compound; space group; case; method; remark; result; expt.
Sr3Sn2O7; Cmcm; -; BLYP; -; energy of formation -2.5 eV per atom; -
rhombohedral ordered AlP0.75As0.25; R3m, rhombohedral; aluminum-site gallium (site 3 of 4), sublattice concentration 1/16; PBE+D3(BJ); doubtful: it includes the strain energy of another functional's geometry; substitution energy 0.4 eV; -
hexagonal MnTe(11-20) surface; P6_3/mmc, hexagonal; 4.1 Å thick; HSEsol; not the ground state; net moment 2.5 μB per atom; -
K4PtNiH4; P4/mmm; (110) surface, 8.5 Å film; PBEsol; -; surface energy 0.2 J/m²; -
monoclinic NbWHfTiO8; Pm, monoclinic; -; r2SCAN+rVV10; doubtful: it includes the strain energy of another functional's geometry; energy of formation -3.0 eV per atom; -
trigonal Lu2O3(0001) surface; P-3m1, trigonal; 11.3 Å thick; PBE+D3; doubtful: it includes the strain energy of another functional's geometry; surface energy 0.9 J/m²; -
orthorhombic ordered Mg0.25Zn0.25Cd0.5O; Amm2, orthorhombic; -; MACE-MPA-0 (machine-learned potential); -; "shear modulus (Hill average) 24.06 GPa; Young's modulus (Hill average) 66.62 GPa; highest zone-centre vibration of the computed cell 543.5 cm⁻¹; energy of mixing from MgZn3O4 and MgCd3O4 in the Amm2 structure 0.089 meV/atom; Poisson's ratio (Hill average) 0.384; longitudinal speed of sound in a polycrystal 4.988 km/s"; -
B-Nb2O5; C2/c, monoclinic; neutral oxygen vacancy defect (next to 3 Nb), supercell size: 28 atoms; HSE06@PBE; -; "calculated widest gap near the Fermi level 3.299 eV; calculated gap between filled and empty levels 0.814 eV"; Nb2O5 (phase not stated): band gap 3.4 eV (n-type)